Computed values

RPBE//rev-vdW-DF2 run on CoF adsorbed on Co/Si-terminated CoSi(100) (remark: the same calculation in rev-vdW-DF2 missed its lab check) finished: ΔEf (vs. Co(s), HF(g), H2(g)) = 0.10 eV